First-principles data

With r2SCAN, we obtain for Zn2Ge3O8 [P4332] a mean linear thermal expansion (1000 K) of 7.4 ppm/K and a mean linear thermal expansion (1300 K) of 7.6 ppm/K.
Calculations on diiron silicide [P-3m1] with r2SCAN yield a mean linear thermal expansion (1000 K) of 13.2 ppm/K and a mean linear thermal expansion (1300 K) of 13.5 ppm/K.
Calculations on BaZrN<sub>2</sub> [P4/nmm] with r2SCAN yield a mean linear thermal expansion (1000 K) of 9.0 ppm/K and a mean linear thermal expansion (1300 K) of 9.0 ppm/K.
Calculations on Ga4BiAs3 [Amm2] with r²SCAN+rVV10 yield a mean linear thermal expansion (100 K) of 3.2 ppm/K, a mean linear thermal expansion (200 K) of 5.9 ppm/K, a mean linear thermal expansion (300 K) of 6.6 ppm/K, a mean linear thermal expansion (400 K) of 6.9 ppm/K, a mean linear thermal expansion (500 K) of 7.1 ppm/K and a mean linear thermal expansion (700 K) of 7.2 ppm/K.
With r2SCAN, we obtain for Mg8Rh4B [Fd-3m] a mean linear thermal expansion (1000 K) of 12.4 ppm/K and a mean linear thermal expansion (1300 K) of 12.5 ppm/K.
Calculations on SrAu2O4 [I41/a] with r2SCAN yield a mean linear thermal expansion (1000 K) of 10.1 ppm/K and a mean linear thermal expansion (1300 K) of 10.2 ppm/K.
Calculations on AgZnGaS3 [Cm] with r2SCAN yield a mean linear thermal expansion (100 K) of 2.9 ppm/K, a mean linear thermal expansion (200 K) of 6.3 ppm/K, a mean linear thermal expansion (300 K) of 7.5 ppm/K, a mean linear thermal expansion (400 K) of 7.9 ppm/K, a mean linear thermal expansion (500 K) of 8.2 ppm/K and a mean linear thermal expansion (700 K) of 8.4 ppm/K.
Calculations on D0a MoNi<sub>3</sub> with r2SCAN yield a mean linear thermal expansion (100 K) of 4.8 ppm/K, a mean linear thermal expansion (200 K) of 7.9 ppm/K, a mean linear thermal expansion (300 K) of 8.8 ppm/K, a mean linear thermal expansion (400 K) of 9.1 ppm/K, a mean linear thermal expansion (500 K) of 9.3 ppm/K and a mean linear thermal expansion (700 K) of 9.5 ppm/K.
Calculations on ZnAl<sub>4</sub>As<sub>4</sub>Se [R3m] with r2SCAN yield a mean linear thermal expansion (100 K) of 1.4 ppm/K, a mean linear thermal expansion (200 K) of 4.1 ppm/K, a mean linear thermal expansion (300 K) of 5.2 ppm/K, a mean linear thermal expansion (400 K) of 5.6 ppm/K, a mean linear thermal expansion (500 K) of 5.8 ppm/K and a mean linear thermal expansion (700 K) of 6.0 ppm/K.
With r²SCAN+rVV10, we obtain for h-boron nitride a mean linear thermal expansion (100 K) of 6.5 ppm/K, a mean linear thermal expansion (200 K) of 8.7 ppm/K, a mean linear thermal expansion (300 K) of 9.3 ppm/K, a mean linear thermal expansion (400 K) of 9.7 ppm/K and a mean linear thermal expansion (500 K) of 10.0 ppm/K. When it is measured, the linear thermal expansion coefficient is 3.8 10⁻⁶/K (hexagonal, ceramic, mean up to 200 C).
Calculations on Pd [Fm-3m] with r2SCAN yield a mean linear thermal expansion (1000 K) of 12.4 ppm/K and a mean linear thermal expansion (1300 K) of 12.4 ppm/K.
Calculations on PtGe2 [Pnnm] with r2SCAN yield a mean linear thermal expansion (100 K) of 10.4 ppm/K, a mean linear thermal expansion (200 K) of 13.4 ppm/K, a mean linear thermal expansion (300 K) of 14.2 ppm/K and a mean linear thermal expansion (400 K) of 14.6 ppm/K.
Calculations on zircon-type scandium vanadate with r2SCAN yield a mean linear thermal expansion (1000 K) of 7.4 ppm/K.
With r2SCAN, we obtain for Ti<sub>4</sub>GeSi<sub>3</sub> [P2<sub>1</sub>/m] a mean linear thermal expansion (1000 K) of 10.1 ppm/K and a mean linear thermal expansion (1300 K) of 10.2 ppm/K.
Calculations on In<sub>4</sub>As<sub>3</sub>P [P-43m] with r²SCAN+rVV10 yield a mean linear thermal expansion (1000 K) of 5.5 ppm/K and a mean linear thermal expansion (1300 K) of 5.5 ppm/K.
With r2SCAN, we obtain for hcp Sc [P63/mmc] a mean linear thermal expansion (1000 K) of 11.0 ppm/K and a mean linear thermal expansion (1300 K) of 11.2 ppm/K.